According to harmonic transition-state theory on RPBE//rev-vdW-DF2, SiH4* dissociation to SiH3* + H* on (CH3)3CN/Mo(110) with 2.9 (CH3)3CN species/nm² (periodic surface cell of 1.75 square nanometres) has a log10(reaction probability per collision from the gas) at 300 °C, site blocking by the layer ignored of 0.0. According to harmonic transition-state theory on optB88-vdW//rev-vdW-DF2, the reaction Ru(EtCp)(dmpd)* → Ru(EtCp)* + dmpd* on Ru(0001) precovered with 10.1 H per nm² (1.59 nm² cell, dmpd: 2,4-dimethylpentadienyl) (remark: the same calculation in rev-vdW-DF2 missed its lab check on clean surfaces' barriers; the search may have missed a lower arrangement of the layer; any barrier to entering the layer is left out; only an estimate, as no saddle converged; may be too fast, as any rise to the separated fragments isn't counted; further bonds break past the saddle) has a log10(reaction probability per collision from the gas) at 300 °C, site blocking by the layer ignored of 0.0.